{"formula": "Sc4Mn2Zn3C3", "sg": "C2/c", "xc": "r²SCAN", "resistivity times mean free path along worst axis [×10⁻¹⁶ Ω m²]": 298}
{"formula": "magnesium cobalt vanadium oxide (Mg30CoVO32)", "sg": "P4/mmm", "xc": "r2SCAN+U", "electron density of states mass [m_e]": 7.5, "effective density of conduction states at 300 K [per cm³]": 5.1e+20, "distance to the next conduction band of its spin [eV]": 1.05, "distance to the conduction bottom of the other spin [eV]": 1.31, "hole mass [m_e]": 28, "hole density of states mass [m_e]": 12}
{"formula": "calcium palladium arsenide (CaPdAs2)", "sg": "Cmcm", "xc": "r²SCAN", "remark": "metallic, and in good metals electrons carry most of the heat", "bulk over shear modulus": 3.64, "longitudinal sound speed [km/s]": 3.82, "transverse sound speed [km/s]": 1.72, "mean sound speed [km/s]": 1.93, "Debye temperature [K]": 208, "minimum lattice thermal conductivity [W/(m K)]": 0.53}
{"formula": "Sc6Pd5Ga intermetallic", "sg": "Cmmm", "xc": "r²SCAN", "interband ε2 (3 eV)": 6.0, "interband ε2 (5 eV)": 14}